DFT results

Task: estimate the DFT-r2SCAN result for an N dangling bond (backed by two Si) with added H near the interface of Si3N4 on the polar faces of Al0.25Ga0.75N (2.6 Å into the amorphous Si3N4 from interface 2, the N face, (000-1), of Al0.25Ga0.75N against Si3N4) (remark: one site in one model; a lower structure may be missing; a form with H as a separate proton is probably lower; not checked against measurements).
Answer: energy gained by binding H, relative to interstitial H 5.7 Å into a-Si₃N₄, for E_F at the Al₀.₂₅Ga₀.₇₅N valence-band edge -1.29 eV